First-principles data

When a neutral Sb-on-Bi antisite (site 1 of 2) in GeBi2Sb2Te7 (P3m1) (36-atom cell, from the pure elements) is calculated with rev-vdW-DF2, the defect formation energy is 0.23 eV.

We ran MACE-MPA-0 (machine-learned potential) on the neutral N interstitial (N_{i}) in B2 AlRu (Ru-rich environment, 32 atoms per supercell) and found that its defect formation energy is 0.60 eV.

When a neutral Te vacancy in Ge2STe (Cm) (36-atom cell, from the pure elements) is calculated with DFT (PBE), the defect formation energy is 2.13 eV.

We ran PBE+D3(BJ) on a neutral As antisite on the In site (AsIn) in Ga5InP5As (P3m1) (48-atom cell, chemical potentials of the pure elements) (remark: doubtful: it includes the strain energy of another functional's geometry) and found that its defect formation energy is 1.69 eV.

When a neutral vacancy on the Li sublattice (VLi) (4-fold site) in alpha-LiH2N (32-atom cell, chemical potentials of the pure elements) is calculated with DFT (PBEsol), the defect formation energy is 3.65 eV.

When a neutral Ga antisite on the As site (GaAs) in zinc-blende GaAs (Ga-rich environment, 32 atoms per supercell) is calculated with DFT (PBEsol), the defect formation energy is 1.47 eV.

When a neutral Al vacancy (next to 1 As and 3 Sb) in Al2AsSb (R3m) (under +1.5% of biaxial strain in the (0001) plane ({111} on the underlying cubic axes), 52-atom cell, from the pure elements) is calculated with DFT-LDA (remark: doubtful), the defect formation energy is 2.58 eV.

When a neutral vacancy on the Sc sublattice (VSc) in Sc2YN3 (P-3m1) (24-atom cell, chemical potentials of the pure elements) is calculated with PET-OMat-S (machine-learned potential), the defect formation energy is 9.30 eV.

When a neutral C vacancy in rock-salt HfC (Fm-3m) (32-atom cell, Hf-rich) is calculated with SCAN (remark: doubtful: it includes the strain energy of another functional's geometry), the defect formation energy is -0.61 eV.

When a neutral vacancy (VRe) (site 1 of 2) in Re (P6_3/mmc) (36-atom cell, chemical potentials of the pure elements) is calculated with EAM (force field), the defect formation energy is 3.51 eV.

We ran MACE-MPA-0 (machine-learned potential) on a neutral Ge-on-Si antisite (site 2 of 2) in Pd6GeSi2 (P3) (27-atom cell, from the pure elements) and found that its defect formation energy is 0.65 eV.

When a neutral N self-interstitial (N_{i}) in rock-salt GaN (Fm-3m) (Ga-rich environment, 32 atoms per supercell) is calculated with DFT (PBEsol) (remark: doubtful: it includes the strain energy of another functional's geometry), the defect formation energy is 3.46 eV.

We ran DFT (PBE) on a neutral In vacancy in LaPt4In (I-4m2) (under +1% of biaxial strain in the (001) plane, 24-atom cell, from the pure elements) (remark: doubtful: it includes the strain energy of another functional's geometry) and found that its defect formation energy is 0.50 eV.

We ran SevenNet-l3i5 (machine-learned potential) on a neutral Sn vacancy in SnPt2Se6 (P-3m1) (36-atom cell, from the pure elements) (remark: doubtful: it includes the strain energy of another functional's geometry) and found that its defect formation energy is 2.42 eV.

We ran vdW-DF-C09 on a neutral Ti vacancy (site 2 of 2) in HfNbTi2O8 (Cmm2) (24-atom cell, from the pure elements) (remark: doubtful: it includes the strain energy of another functional's geometry) and found that its defect formation energy is 9.53 eV.

We ran PET-OMat-S (machine-learned potential) on a neutral Fe antisite on the Ni site (FeNi) (next to 4 Co, 4 Fe and 4 Ni) in Ni3Co4Fe (P-4m2) (32-atom cell, chemical potentials of the pure elements) and found that its defect formation energy is 0.18 eV.

When a neutral vacancy on the O sublattice (VO) (next to 1 Ge) in ordered ZrGe0.5Si0.5O4 (I-4) (24-atom cell, chemical potentials of the pure elements) is calculated with DFT (PBEsol) (remark: doubtful: it includes the strain energy of another functional's geometry), the defect formation energy is 3.84 eV.

When a neutral vacancy on the As sublattice (VAs) (site 2 of 3) in Al3PAs2 (C222) (24-atom cell, chemical potentials of the pure elements) is calculated with DFT-LDA (remark: doubtful: it includes the strain energy of another functional's geometry), the defect formation energy is 4.18 eV.

When a neutral vacancy on the O sublattice (VO) in rutile SnO2 (+3% biaxial (001) strain, 24-atom supercell, O-rich conditions) is calculated with DFT-LDA, the defect formation energy is 4.49 eV.

We ran DFT-LDA on a neutral vacancy on the Si sublattice (VSi) in ZrSiS (Cmme) (+1.6% biaxial (110) strain, 24-atom supercell, elemental reference states) (remark: doubtful: it includes the strain energy of another functional's geometry) and found that its defect formation energy is 2.31 eV.

We ran DFT (PBEsol) on a neutral vacancy on the As sublattice (VAs) in In3P2As (P3m1) (24-atom cell, chemical potentials of the pure elements) (remark: doubtful) and found that its defect formation energy is 2.30 eV.

When a neutral vacancy on the Pt sublattice (VPt) in Al3CuPt (P3m1) (30-atom cell, chemical potentials of the pure elements) is calculated with DFT-LDA (remark: doubtful: it includes the strain energy of another functional's geometry), the defect formation energy is 3.50 eV.

When a neutral Sb antisite on the Ga site (SbGa) (next to 1 As and 3 Sb) in ordered GaAs0.5Sb0.5 (P3m1) (36-atom cell, chemical potentials of the pure elements) is calculated with DFT (PBEsol), the defect formation energy is 1.80 eV.

When a neutral vacancy on the Si sublattice (VSi) (site 3 of 7) in Si7C (Cm) (C-rich environment, 32 atoms per supercell) is calculated with PET-OMat-S (machine-learned potential), the defect formation energy is 2.68 eV.